Computed values

Within HSE06, Al-site Ga (Ga$_\text{Al}$) (site 6 of 6) in PtNiCu$_{2}$Al$_{6}$ [P3m1, trigonal] (1 out of 24) is found to have a substitutional energy of 0.3 eV. As-site Sn (Sn$_\text{As}$) (site 1 of 6) in In$_{5}$Ga$_{3}$As$_{8}$ [Pmm2, orthorhombic] (1 out of 16) was studied in PBEsol (remark: doubtful), where its substitutional energy equals 1.2 eV. Within optB88-vdW, Sr substituting for Y (6-fold site) in X2-Y2SiO5 [C2/c] (1 in 8) (remark: doubtful: it includes the strain energy of another functional's geometry) is found to have a substitutional energy of 4.0 eV. Within HSE06, Pt-site Na (Na$_\text{Pt}$) in 1T-PtTe$_{2}$ (1 out of 9) is found to have a substitutional energy of 1.7 eV. Within AM05, As-site Sn (Sn$_\text{As}$) (site 5 of 5) in GaAl$_{5}$As$_{5}$Sb [Pm, monoclinic] (1 out of 20) (remark: doubtful: it includes the strain energy of another functional's geometry) is found to have a substitutional energy of 2.1 eV. Within r²SCAN+D3(BJ), In-site Hf (Hf$_\text{In}$) (site 3 of 7) in In$_{7}$AlP$_{2}$Sb$_{6}$ [Pm, monoclinic] (1 out of 14) (remark: doubtful) is found to have a substitutional energy of 0.7 eV. Within LDA, Al-site In (In$_\text{Al}$) (14-fold site) in ScTiNi$_{4}$Al$_{2}$ [P4/mmm, tetragonal] (1 out of 8) (remark: doubtful: it includes the strain energy of another functional's geometry) is found to have a substitutional energy of 0.6 eV. Within r²SCAN+D3(BJ)-ATM, Te-site I (I$_\text{Te}$) in InGaSTe [P$\bar{6}$m2, hexagonal] (1 out of 8) (remark: doubtful) is found to have a substitutional energy of 0.3 eV.